rev-vdW-DF2 gives CH₃O* on dmpd-precovered Ru(0001) (1.3 dmpd/nm²) (1.59 nm² cell, dmpd: 2,4-dimethylpentadienyl) a shortest bond from adsorbate O to surface Ru of 2.15 Å, a C-H bond length within the adsorbate of 1.10 Å and a C-O bond length within the adsorbate of 1.43 Å.